According to LDA, monoclinic SnSi5N8 in Pm (remark: doubtful: it includes the strain energy of another functional's geometry) has a mixing energy relative to Si3N4 and Sn3N4 in the P63/m structure of 89.68 meV atom⁻¹. At the LDA level, Sn2SiN4 in P21/m (remark: doubtful: it includes the strain energy of another functional's geometry) shows a mixing energy relative to Si3N4 and Sn3N4 in the P63/m structure of 80.36 meV atom⁻¹.